First-principles data

When KNiCoSe2 in I-4m2 is calculated with PBEsol, the V/N is 19.4 A^3/atom.

When In2SbTe2 in P-3m1 is calculated with r2SCAN+rVV10, the V/N is 34.9 A^3/atom.